First-principles data

According to r²SCAN, F on O's site next to S on O's site in monoclinic HfO2 in P21/c (in its lowest form at each charge) (remark: not checked against measurements) has a minimum eigenvalue of the elastic dipole tensor P(q = -1), electron chemical potential at the VBM (positive for a defect that expands the host) of 7.9 eV, a P_2 (principal elastic dipole components ordered P_1 ≤ P_2 ≤ P_3, positive = expansive), q = -1, E_F = E_VBM of 17.5 eV and a largest elastic dipole eigenvalue at charge -1, Fermi energy at the valence-band maximum (positive if the lattice expands) of 23.7 eV.
According to DD-r²SCAN, a pair made of As on a lattice site and Pt on a lattice site (AsSi–PtSi) in Si (ground-state structure at each charge state q) has a minimum eigenvalue of the elastic dipole tensor P(q = +1), electron chemical potential at the VBM (positive for a defect that expands the host) of -5.9 eV, a P_2 (principal elastic dipole components ordered P_1 ≤ P_2 ≤ P_3, positive = expansive), q = +1, E_F = E_VBM of -5.9 eV and a largest elastic dipole eigenvalue at charge +1, Fermi energy at the valence-band maximum (positive if the lattice expands) of 12.1 eV.
At the r²SCAN level, a pair made of a Nb atom occupying a Sn lattice site and a Sn-site vacancy (NbSn–VSn) in tetragonal rutile SnO2 (ground-state structure at each charge state q) (remark: not checked against measurements) shows a minimum eigenvalue of the elastic dipole tensor P(q = -3), electron chemical potential at the VBM (positive for a defect that expands the host) of 4.4 eV, a P_2 (principal elastic dipole components ordered P_1 ≤ P_2 ≤ P_3, positive = expansive), q = -3, E_F = E_VBM of 10.1 eV and a largest elastic dipole eigenvalue at charge -3, Fermi energy at the valence-band maximum (positive if the lattice expands) of 11.7 eV.
According to r²SCAN, a pair made of a Si atom occupying a Ga lattice site and a Zn atom occupying a Ga lattice site (SiGa–ZnGa) in beta-Ga2O3 in C2/m (ground-state structure at each charge state q) (remark: the supercell may bias an open shell's anisotropy; not checked against measurements) has a minimum eigenvalue of the elastic dipole tensor P(q = +1), electron chemical potential at the VBM (positive for a defect that expands the host) of -5.5 eV, a P_2 (principal elastic dipole components ordered P_1 ≤ P_2 ≤ P_3, positive = expansive), q = +1, E_F = E_VBM of -1.5 eV and a largest elastic dipole eigenvalue at charge +1, Fermi energy at the valence-band maximum (positive if the lattice expands) of 0.1 eV.